Calculated properties

At the r2SCAN level, LaPdAgSi2 (space group I-4m2, tetragonal) shows a bulk modulus B0 of 114 GPa.
According to r2SCAN+rVV10, In2SiS3 (space group P-1, triclinic) has a bulk modulus B0 of 18 GPa.
At the r2SCAN level, K2PdC2 (space group P-3m1, trigonal) shows a bulk modulus B0 of 38 GPa.
At the r2SCAN level, Sc3HfZn8 (space group P3m1, trigonal) shows a bulk modulus B0 of 98 GPa.
At the r2SCAN+U level, CaMo2O4 (space group Pmmn, orthorhombic) shows a bulk modulus B0 of 110 GPa.
At the r2SCAN level, CoRh5Ga6 (space group Immm, orthorhombic) shows a bulk modulus B0 of 199 GPa.
According to r2SCAN, LuAuIn (space group P-62m) has a bulk modulus B0 of 99 GPa.
At the r2SCAN level, Sc2AuGa3 (space group Pmm2, orthorhombic) shows a bulk modulus B0 of 99 GPa.
According to r2SCAN, NbFe2Pt9 (space group P4/mmm, tetragonal) has a bulk modulus B0 of 253 GPa.
According to r2SCAN, Sr2WN3 (space group P-1, triclinic) has a bulk modulus B0 of 88 GPa.
At the r2SCAN+rVV10 level, C14H6Dy2K2O18 (space group P-1, triclinic) shows a bulk modulus B0 of 37 GPa.
According to r2SCAN+rVV10, ZrP2S7 (space group Fddd, orthorhombic) has a bulk modulus B0 of 20 GPa.
According to r2SCAN, Sr2HgF6 (space group Immm, orthorhombic) has a bulk modulus B0 of 83 GPa.
At the r2SCAN level, Sc6AsS3 (space group P21/m) shows a bulk modulus B0 of 88 GPa.
According to r2SCAN, AgCrO3F (space group C2/m, monoclinic) has a bulk modulus B0 of 13 GPa.
According to r2SCAN, V2W2Cr (space group C2/m, monoclinic) has a bulk modulus B0 of 259 GPa.
At the r2SCAN level, Ca2BiF (space group P4/nmm, tetragonal) shows a bulk modulus B0 of 48 GPa.
According to r2SCAN, Mn3Pd4Ga (space group I4/mmm, tetragonal) has a bulk modulus B0 of 145 GPa.
According to r2SCAN+rVV10, C7H7MnN7O (space group Cc, monoclinic) has a bulk modulus B0 of 17 GPa.
According to r2SCAN, ordered Ta0.2Nb0.8Mo (space group P4/mmm, tetragonal) has a bulk modulus B0 of 231 GPa.
According to r2SCAN, Y2TaPt9 (space group P4/mmm, tetragonal) has a bulk modulus B0 of 210 GPa.
At the r2SCAN level, Zr4PdC2 (space group Cmcm, orthorhombic) shows a bulk modulus B0 of 169 GPa.
At the r2SCAN level, SrCaRh2N2 (space group P-4m2, tetragonal) shows a bulk modulus B0 of 109 GPa.
At the r2SCAN+rVV10 level, C8H8Cl2N4Zn (space group Ccce, orthorhombic) shows a bulk modulus B0 of 21 GPa.